r2SCAN+D4 gives Ga2SiBr6 (P-1) a D_calc of 3.48 g/cm3.
PBEsol+U, of the electrons alone, at long wavelengths gives NiLiO₂ (P2₁/c, monoclinic) a RI of 3.005 and a double refraction of 0.825.
DFT-r2SCAN gives Li2S2O6 (R-3) a net magnetic moment μ of 0.00 μB per atom.
DFT-PBE predicts that Sn₂Pt₂NbSc (I-42d, tetragonal) has a volume per atom of 21.2 Å³ per atom.
r2SCANh gives CaHgO2 (R-3m) a net magnetic moment μ of 0.00 μB per atom.
r2SCAN+rVV10 predicts that ScAgRbF₆ (Imma, orthorhombic) has a formation energy of -3.00 eV per atom.
DFT-PBE gives TaSmO₄ (I4₁/amd, tetragonal) a D_calc of 6.97 g/cm3 and an energy above the convex hull of competing phases of 81 meV per atom. In the lab, TaSmO4 (C2/c) shows a density of 8.55 g/cm³ (X-ray diffraction).
DFT-r2SCAN predicts that Gd₂NH₂F (P-3m1, trigonal) has a formation energy of -1.76 eV per atom.
DFT-r2SCAN predicts that MnBaGe (P4/nmm, tetragonal) has a shear modulus G of 23 GPa and an E of 56 GPa.
DFT-r2SCAN predicts that Na2(BF4)F (I-42m) has a D_calc of 2.42 g/cm3, an energy above the convex hull of competing phases of 228 meV per atom and a cohesive energy per atom of 4.49 eV per atom.
DFT-r2SCAN gives defect spinel Ti₃Zn₂O₈ a volume per atom of 11.3 Å³ per atom.
DFT-r2SCAN predicts that GaY₂As (Cmcm, orthorhombic) has a volume per atom of 24.5 Å³ per atom.